Calculated properties

According to r2SCAN+rVV10, Fe-substituted wurtzite AlN (4.17% cation-site substitution) (zero external stress, single Al46Fe2N48 SQS cell, concerted ferroelectric switching via layered hexagonal geometry) has a mean travel of the anions relative to the cations of 1.180 Å and an effective charge of an anion over its travel of -2.97 e. According to DD-r2SCAN, Au on Si's site next to In on Si's site in diamond cubic Si in Fd-3m (in its lowest form at each charge) has a lowest principal value of the elastic dipole (positive if it expands the crystal) (charge -1, Fermi level at the valence band top) of -0.8 eV, a middle principal value of the elastic dipole (positive if it expands the crystal) (charge -1, Fermi level at the valence band top) of 9.0 eV and a highest principal value of the elastic dipole (positive if it expands the crystal) (charge -1, Fermi level at the valence band top) of 17.4 eV. At the r2SCAN level, a Zn atom (bonded to 4 O; 3.43 Å from the defect) at interstitial H (charge -1; as H on metal; nearest metals Zn at 1.7 Å, In at 1.9 Å, Zn at 2.9 Å, Zn at 3.3 Å and Zn at 3.4 Å) in amorphous InZnO_x (In/Zn = 1/1) (remark: such values missed their lab check; a learned potential made the glass; usually not the lowest form at this charge; includes a lasting rearrangement of the glass) shows a quadrupole coupling C_Q of ⁶⁷Zn of -26.8 MHz and a field-gradient asymmetry η of 0.47. At the r2SCAN+rVV10 level, La-doped polar orthorhombic HfO2 (Pca2₁) with La on 12.5% of cation sites and charge-compensating vacancies on 3.12% of O sites ((001) thin film under +2% biaxial strain, one quasirandom Hf28La4O62 supercell) (remark: the polar phase is strongly distorted) shows a volume per cation site of 35.46 Å³, a mean polar displacement of the anions from their fluorite sites of 0.197 Å and a mean in-plane stress (positive if tensile) of 6.6 GPa.